First-principles data

Q: What does r2SCAN+rVV10 give for rhombohedral Na2InSbCl6 [R3]?
A: The electron band mass is 2.10 m₀.

Q: What does r2SCAN+rVV10 give for triclinic RbSeS4 [P-1]?
A: The electron band mass is 1.20 m₀.

Task: estimate the r2SCAN+rVV10 result for monoclinic C7H8O [P2_1].
Answer: electron band mass 1.90 m₀

Task: estimate the r2SCAN+rVV10 result for triclinic C24H24N2O2 [P-1].
Answer: electron band mass 2.60 m₀

Q: What does r2SCAN give for rhombohedral Rb2KPu3O12 [R-3m]?
A: The electron band mass is 2.30 m₀.

Task: estimate the r2SCAN+rVV10 result for C7H15NO5 [P21].
Answer: electron band mass 3.80 m₀

Task: estimate the r2SCAN+rVV10 result for trigonal CsRbB2Cl8 [P-3].
Answer: electron band mass 0.47 m₀

Q: What does r2SCAN+U+rVV10 give for monoclinic AgFe2Cl8 [C2/m]?
A: The electron band mass is 13.00 m₀.

Task: estimate the r2SCAN result for Gd(SH)3 [P63/m].
Answer: electron band mass 14.00 m₀

Task: estimate the r2SCAN+rVV10 result for RbPbYO3 [P21/m].
Answer: electron band mass 1.30 m₀

Q: What does r2SCAN+rVV10 give for monoclinic NaTlZnCl4 [P2_1/m]?
A: The electron band mass is 1.10 m₀.

Q: What does r2SCAN+U give for KUO3 [Pm-3m]?
A: The electron band mass is 2.00 m₀.

Q: What does r2SCAN+rVV10 give for Mg2TeSe [I-42d]?
A: The electron band mass is 0.21 m₀.

Q: What does r2SCAN+rVV10 give for C12H8ClNO2S2 [P-1]?
A: The electron band mass is 8.40 m₀.

Task: estimate the r2SCAN result for trigonal PdTiTeO6 [P-31c].
Answer: electron band mass 9.60 m₀

Q: What does r2SCAN+rVV10 give for tetragonal FrPbI2Br [P4/mmm]?
A: The electron band mass is 0.20 m₀.